Calculated properties

Calculations on NaTl2NbSe4 in I-4, tetragonal with r²SCAN+rVV10 yield an average electron effective mass of 2.10 m0.

With r2SCAN, we obtain for Sr10Mg5W2Mo3O30 in C2/m, monoclinic an average electron effective mass of 1.40 m0.

Calculations on TaCu in P4/nmm, tetragonal with r2SCAN yield a ΔEf of 0.06 eV per atom.

With r2SCAN, we obtain for In in I4/mmm a PDOS(EF) of indium 5s orbitals per eV per atom of In of 0.13 and a PDOS(EF) of indium 5p orbitals per eV per atom of In of 0.27.

Calculations on CaPt2Ga4 in Pnma with r2SCAN yield a volume of 17.5 Å³/atom.

Calculations on C8H8Br2N4O2Re in C2/c, monoclinic with r²SCAN+rVV10 yield an energy above hull (E_hull) of 230 meV per atom, an E_coh of 4.91 eV per atom, a calculated density of 2.81 g/cc and a SOC-corrected formation energy of -0.261 eV per atom.

With r²SCAN+rVV10, we obtain for Tl3TbEr2Se6 in C2/m, monoclinic (remark: 4f levels left out) an energy above hull (E_hull) of 0.0 meV per atom, a calculated density of 7.77 g/cc and a SOC-corrected formation energy of -1.569 eV per atom.

With r²SCAN+rVV10, we obtain for TlCeMgS3 in Pnma, orthorhombic a depth of the other spin channel's band edge below the valence band maximum of 1.16 eV and an opposite-spin conduction band edge above the CBM of 0.45 eV.